First-principles data

layered hexagonal (held flat) AlN with Sr on 4.17% of the cation sites and Ge on 4.17% of the cation sites, stress-free, one quasi-random Al44Sr2Ge2N48 cell
functional: LDA
remark: not checked against measurements
total energy relative to the wurtzite structure: 239.2 meV per formula unit